Computed values

RuAu2Br6 (R-3, rhombohedral) by PBEsol+DMFT → largest long-lived d-shell local moment in the paramagnetic state 0.164 μB, largest equal-time local magnetic moment of any d shell 1.263 μB, quasiparticle mass enhancement 1/Z 1.036
Sn2Co4Mn3 (P-3m1, trigonal) by PBEsol+DMFT → largest long-lived d-shell local moment in the paramagnetic state 3.478 μB, largest equal-time local magnetic moment of any d shell 3.641 μB
VCoGe (P42/mmc) by PBEsol+DMFT → largest long-lived d-shell local moment in the paramagnetic state 0.388 μB, largest equal-time local magnetic moment of any d shell 1.954 μB, quasiparticle mass enhancement 1/Z 1.419
Fe9Se8 (Fm-3m, cubic) by PBEsol+DMFT → largest long-lived d-shell local moment in the paramagnetic state 1.809 μB, largest equal-time local magnetic moment of any d shell 2.358 μB, quasiparticle mass enhancement 1/Z 4.562
MgCr3VTe8 (R3m) by PBEsol+DMFT → largest long-lived d-shell local moment in the paramagnetic state 3.379 μB, largest equal-time local magnetic moment of any d shell 3.591 μB
NiPt3Fe4 (Pmmm, orthorhombic) by PBEsol+DMFT → largest long-lived d-shell local moment in the paramagnetic state 2.518 μB, largest equal-time local magnetic moment of any d shell 2.773 μB
BaNiO3-type barium titanium selenide by PBEsol+DMFT → largest long-lived d-shell local moment in the paramagnetic state 0.065 μB, largest equal-time local magnetic moment of any d shell 1.469 μB, quasiparticle mass enhancement 1/Z 1.054
Nb2WV2 (R-3m, rhombohedral) by PBEsol+DMFT → largest long-lived d-shell local moment in the paramagnetic state 0.305 μB, largest equal-time local magnetic moment of any d shell 1.871 μB, quasiparticle mass enhancement 1/Z 1.210